Calculated properties

| compound | symmetry | case | theory | remark | E_surf [J/m2] |
|---|---|---|---|---|---|
| GaTaO4 | I41/amd | (110) surface, 6.8 Å film | optB88-vdW | doubtful: it includes the strain energy of another functional's geometry | 1.1 |
| (112̄0)-oriented CuPt-ordered GaAlAs₂ surface | R3m | 18.0 Å thick layer | r²SCAN | doubtful: it includes the strain energy of another functional's geometry | 0.8 |
| (112̄0)-oriented Cd₂PCl surface | R3m | 6.5 Å thick layer | MACE-MPA-0 (machine-learned potential) | - | 0.2 |
| (100)-oriented CaNi₂As₂ surface | I4/mmm | 4.1 Å thick layer | PW91 | doubtful: it includes the strain energy of another functional's geometry | 0.8 |
| (100)-oriented CoPdSi₂ surface | P2₁ | 9.2 Å thick layer | GGA-PBE | - | 0.8 |
| (010)-oriented In₂GaAl₂P₅ surface | Cm | 8.0 Å thick layer | GGA-PBEsol | doubtful: it includes the strain energy of another functional's geometry | 0.8 |
| (112̄0)-oriented HfTiTaN₃ surface | P3m1 | 4.6 Å thick layer | GGA-PBE | doubtful: it includes the strain energy of another functional's geometry | 2.6 |
| (112̄0)-oriented CrMoCN surface | P6̄m2 | 5.5 Å thick layer | GGA-PBE | doubtful: it includes the strain energy of another functional's geometry | 2.9 |